Bi2Te2S (space group R-3m), -0.8% (0001) biaxial strain by CHGNet 0.3.0+D3(BJ) (machine-learned potential) → energy relative to the unstrained structure 0.320 meV/atom, average in-plane normal stress (+ tensile, − compressive) -0.211 GPa
PtTiSi (space group Pnma), +1.6% (001) biaxial strain by r2SCAN → energy relative to the unstrained structure 8.227 meV/atom, average in-plane normal stress (+ tensile, − compressive) 5.352 GPa